Task: estimate the r2SCAN with HSE06 band edges result for interstitial Cr in zinc-blende GaAs (F-43m) (in the growth that favours it most, with chemical potentials relative to the elements of -0.07 eV for Cr) (remark: a lower state may be missing; not checked against measurements).
Answer: formation energy with Fermi level at valence band top (charge +2) 1.35 eV, formation energy with Fermi level at valence band top (charge +1) 1.32 eV and formation energy with Fermi level in mid gap 2.00 eV

Task: estimate the r2SCAN+rVV10 with HSE06 band edges result for an aluminum-for-germanium substitution (AlGe) in alpha-germanium telluride (R3m) (in the growth that favours it most, with chemical potentials relative to the elements of -1.22 eV for Al and 0 eV for Ge) (remark: not checked against measurements).
Answer: formation energy with Fermi level at valence band top (charge +1) 0.85 eV, formation energy with Fermi level at valence band top (charge 0) 1.06 eV, formation energy with Fermi level at valence band top (charge -1) 1.47 eV and formation energy with Fermi level in mid gap 1.06 eV

Task: estimate the r2SCAN with HSE06 band edges + a polaron self-interaction correction result for a magnesium-for-hafnium substitution (MgHf) in HfZrO4 (HZO) (Cmmm) (in the growth that favours it most, with chemical potentials relative to the elements of -4.85 eV for Mg and -9.21 eV for Hf) (remark: the host itself is unstable; the chemical potentials are unsure; not checked against measurements).
Answer: formation energy with Fermi level at valence band top (charge -1) 4.13 eV

Q: What does r2SCAN with HSE06 band edges give for La on Ga's site in ZnInGaO4 (R3m) (in the growth that favours it most, with chemical potentials relative to the elements of -7.9 eV for La and -3.76 eV for Ga) (remark: not converged with the cell's size; not checked against measurements)?
A: The formation energy with Fermi level at valence band top (charge +2) is 2.86 eV, the formation energy with Fermi level at valence band top (charge 0) is 2.31 eV and the formation energy with Fermi level in mid gap is 2.31 eV.

Q: What does r2SCAN+rVV10 with HSE06 band edges give for an arsenic-for-indium substitution (AsIn) in zinc-blende indium antimonide (in the growth that favours it most, with chemical potentials relative to the elements of -0.32 eV for As and -0.41 eV for In) (remark: an unsure finite-size correction; a lower state may be missing; not checked against measurements)?
A: The formation energy with Fermi level at valence band top (charge +2) is 1.25 eV, the formation energy with Fermi level at valence band top (charge +1) is 1.26 eV and the formation energy with Fermi level in mid gap is 1.44 eV.

Q: What does r2SCAN with HSE06 band edges give for an iron interstitial (Fe(i)) in Al7ScN8 (Cm) (an ordered alloy, in the growth that favours it most, with chemical potentials relative to the elements of 0 eV for Fe) (remark: a lower state may be missing; an unsure finite-size correction; not checked against measurements)?
A: The formation energy with Fermi level at valence band top (charge +4) is -1.36 eV and the formation energy with Fermi level at valence band top (charge +3) is -1.67 eV.

Q: What does r2SCAN with HSE06 band edges give for an arsenic interstitial (As(i)) in Al7InN8 (Cm) (an ordered alloy, with chemical potentials relative to the elements of -0.78 eV for As) (remark: a lower state may be missing; not converged with the cell's size; not checked against measurements)?
A: The formation energy with Fermi level at valence band top (charge -1) is 11.37 eV.

Q: What does r2SCAN with HSE06 band edges give for a tungsten-for-yttrium substitution (WY) in Al3YN4 (Cm) (an ordered alloy, in the growth that favours it most, with chemical potentials relative to the elements of 0 eV for W and -2.83 eV for Y) (remark: the host itself is unstable; the chemical potentials are unsure; not checked against measurements)?
A: The formation energy with Fermi level at valence band top (charge +2) is -4.49 eV, the formation energy with Fermi level at valence band top (charge +1) is -2.20 eV, the formation energy with Fermi level at valence band top (charge 0) is 0.79 eV, the formation energy with Fermi level at valence band top (charge -1) is 4.74 eV, the formation energy with Fermi level at valence band top (charge -2) is 8.63 eV and the formation energy with Fermi level in mid gap is -0.78 eV.